Simulation summary

| crystal | space group | functional | remark | result |
|---|---|---|---|---|
| RbAlTiO4 | Pna21 | DFT-r2SCAN | - | Al quadrupolar coupling constant C<sub>Q</sub> (absolute value) 1.48 MHz; highest NQR transition frequency for Al 0.410 MHz; zz component of the Ti electric-field-gradient tensor in its principal axis system 0.96 ×10²¹ V/m²; asymmetry parameter of the electric field gradient at Ti 0.78; Ti quadrupolar coupling constant C<sub>Q</sub> (absolute value) 5.74 MHz; highest NQR transition frequency for Ti 1.15 MHz |
| ordered CsSr<sub>0.5</sub>Ca<sub>0.5</sub>Bi | P-4m2 | r2SCAN+rVV10 | - | Sr quadrupolar coupling constant C<sub>Q</sub> (absolute value) 23.1 MHz; highest NQR transition frequency for Sr 3.85 MHz; zz component of the Ca electric-field-gradient tensor in its principal axis system 1.54 ×10²¹ V/m²; asymmetry parameter of the electric field gradient at Ca 0.00; Ca quadrupolar coupling constant C<sub>Q</sub> (absolute value) 1.52 MHz; highest NQR transition frequency for Ca 0.326 MHz |
| monoclinic C3H10CdNO7P | Cc | r2SCAN+rVV10 | - | electron mass in a direction 4° away from the perpendicular to the b–c plane 0.82 m₀; m<sub>e</sub>* along b 1.1 m₀; effective mass of electrons at an angle of 4° to the crystallographic c axis 5.9 m₀ |
| CsReO2Cl4 | P21/c | DFT-r2SCAN | - | single-crystal elastic constant C44 4.4 GPa; single-crystal elastic constant C55 3.4 GPa; single-crystal elastic constant C66 5.5 GPa; single-crystal elastic constant C15 -1.3 GPa; single-crystal elastic constant C25 -1.7 GPa; single-crystal elastic constant C35 -1.1 GPa |
| C11H17Br2InN4OS | P-1 | r2SCAN+rVV10 | - | average Bader volume of N 12.2 Å³; average Bader volume of H 6.2 Å³; average Bader volume of In 14.3 Å³; average Bader volume of C 9.5 Å³; average Bader volume of O 14.0 Å³; average Bader volume of S 28.7 Å³ |
| ScZr5C6 | C2/m | DFT-r2SCAN | - | reflectance at 450 nm 37 %; reflectance at 550 nm 44 %; reflectance at 633 nm 48 %; reflectance at 650 nm 49 % |
| Tl<sub>3</sub>Nd<sub>2</sub>AcTe<sub>6</sub> | C2/m | DFT-HSE06 | 4f levels left out | calculated direct band gap 2.05 eV; calculated electronic band gap E<sub>g</sub> with SOC included 1.08 eV; calculated min. direct gap (incl. SOC) 1.86 eV |
| Ba<sub>6</sub>Si<sub>2</sub>HBr<sub>3</sub> | C2/m | r2SCAN+rVV10 | - | ΔE<sub>f</sub> -1.23 eV atom⁻¹ |
| Nb<sub>2</sub>Zn<sub>2</sub>Al | Cmmm | DFT-r2SCAN | - | mean Bader charge on niobium atoms 0.39 e; mean Bader charge on zinc atoms -0.63 e; mean Bader charge on aluminum atoms 0.48 e |
| C4H14Cl4N2Sn | P21/c | r2SCAN+rVV10 | - | minimum N–H interatomic distance 1.02 angstrom; minimum H–C interatomic distance 1.09 angstrom; minimum N–Sn interatomic distance 2.23 angstrom; minimum H–Cl interatomic distance 2.37 angstrom; minimum Sn–Cl interatomic distance 2.43 angstrom |
| C<sub>7</sub>H<sub>5</sub>KO<sub>5</sub>S | P-1 | r2SCAN+rVV10 | - | ΔE<sub>f</sub> -0.69 eV atom⁻¹ |
| Nb2Ru2SbAs | Pm | r2SCAN shifted to the HSE06 gap | - | calculated absorption threshold measured from the band-gap energy 1.10 eV; direct-transition absorption onset at α = 10 × 10⁴ cm⁻¹ 2.30 eV; direct optical absorption coefficient α at λ = 589 nm 1.4 per μm; photovoltaic efficiency limit of a 0.5 μm film from direct optical transitions 9.4 % |